Crystal & Symmetry & System & Functional & Remark & Result \\
\hline
Sr$_{2}$AgCuO$_{4}$ & C2/m & - & MACE-MPA-0 (machine-learned potential) & - & lowest optical-branch frequency at the BZ center (negative for an imaginary mode) 32.47 cm^-1 \\
SrLaAg$_{2}$P$_{2}$ & P$\bar{3}$m1 & - & DFT-LDA & - & density of electronic states g(E) within roughly 0.2 eV on either side of the Fermi level 0.380 states/eV per atom \\
Sr$_{2}$Ca$_{2}$Sb$_{2}$S & I4/mmm & at the lattice parameters of Sr$_{2}$Ca$_{2}$Bi$_{2}$S & DFT-LDA & without LO-TO splitting & highest Γ-point phonon frequency 414 cm^-1 \\
Pb$_{6}$S$_{2}$SeTe$_{3}$ & C2/m & - & r²SCAN & doubtful & electron effective mass 0.16 m0 \\
GaAl$_{6}$P$_{4}$As$_{3}$ & R3m & (11$\bar{2}$0) in-plane biaxial strain of -2% & r²SCAN & - & lowest optical-branch frequency at the BZ center (negative for an imaginary mode) 46.82 cm^-1 \\
TiP & Fm-3m & - & rSCAN & - & average volume per atom 15.4 A^3/atom \\
delta-Pd$_{2}$Al$_{3}$ & P$\bar{3}$m1 & (11$\bar{2}$0) in-plane biaxial strain of +2% & EAM (force field) & - & average volume per atom 17.4 A^3/atom \\
Ti$_{2}$CO & R3m & - & N12 & - & density of electronic states g(E) within roughly 0.2 eV on either side of the Fermi level 0.228 states/eV per atom; mean carrier speed at the Fermi energy 2.868 10⁵ m/s \\